Computed values

Formula	Symmetry	Case	Method	Remark	Result
Fr4Mg2TeSe3	#8	-	mTASK	-	direction-averaged hole mass mh (harmonic mean) 1.682 m_0
SnY4S7	P-3m1	-	SCAN+rVV10	-	direction-averaged hole mass mh (harmonic mean) 1.319 m_0
In2S3	#9	-	mBEEF	-	direction-averaged hole mass mh (harmonic mean) 1.196 m_0
C3H6N6O5	#14	at 1.5 GPa	PBEsol+D3(BJ)	doubtful	direction-averaged hole mass mh (harmonic mean) 7.109 m_0
Li5HF4	R-3m	+4.5% biaxial strain in the (0001) plane	mBJ	-	direction-averaged hole mass mh (harmonic mean) 3.284 m_0
Cd3HgS3Se	#38	-	r²SCAN	-	direction-averaged hole mass mh (harmonic mean) 0.272 m_0; modulus of rigidity (Hill average) 15.96 GPa; Young's modulus (Voigt–Reuss–Hill average) 43.83 GPa; ν (Hill average) 0.373; aggregate compressional wave velocity VP 3.758 km s⁻¹
C2HgN2	I-42d	at 2 GPa	LMBJ	-	direction-averaged hole mass mh (harmonic mean) 2.304 m_0
PbHfS3	#221	-	WC	doubtful	direction-averaged hole mass mh (harmonic mean) 0.758 m_0
MgHg2Zn3Te6	#25	at 1 GPa	GLLB-SC	-	direction-averaged hole mass mh (harmonic mean) 0.209 m_0
SnF4	C2/c	at 4 GPa	vdW-DF	doubtful	direction-averaged hole mass mh (harmonic mean) 3.405 m_0
Zn4STe3	#215	-	GGA-PBEsol	-	direction-averaged hole mass mh (harmonic mean) 0.202 m_0
K4AuCuAsP	#8	-	GGA-PBEsol	-	direction-averaged hole mass mh (harmonic mean) 1.670 m_0
high-pressure clinoenstatite (MgSiO3)	C2/c	-	WC	doubtful	direction-averaged hole mass mh (harmonic mean) 2.540 m_0
Cd4ZnSTe4	#160	-	r²SCAN	-	direction-averaged hole mass mh (harmonic mean) 0.251 m_0; modulus of rigidity (Hill average) 15.98 GPa; Young's modulus (Voigt–Reuss–Hill average) 42.81 GPa; C11 69.09 GPa; C12 32.52 GPa
Al3GaSe6	#8	(001) plane strained biaxially by +1.5%	r²SCAN	-	direction-averaged hole mass mh (harmonic mean) 0.622 m_0; strain energy 2.424 meV atom⁻¹; mean in-plane stress (negative in compression) 0.961 GPa
BaSrYTaO6	#82	-	GGA-PBEsol	doubtful	direction-averaged hole mass mh (harmonic mean) 3.510 m_0